compound	symmetry	expt.	functional	enthalpy of formation [eV atom⁻¹]
MgFe7Sc15InS32	R3m	-	r2SCAN meta-GGA	-1.68
Al3Si6Y5Zr	Cmmm	-	r2SCAN meta-GGA	-0.74
β-GaS	-	formation enthalpy = -209.2 kJ/mol (298.15 K)	r²SCAN+rVV10	-0.77
C3HfMoTa	Cmcm	-	r2SCAN meta-GGA	-0.65
CaO12Sn3Ti4	R-3	-	r2SCAN meta-GGA	-2.71
NiCr3Ru4(BO3)8	P-1	-	r2SCAN meta-GGA	-2.06
P3TaZn2	Cmc2_1	-	r2SCAN meta-GGA	-0.26
Al3Ru8Sn2Ta3	P4/mmm	-	r²SCAN+rVV10	-0.64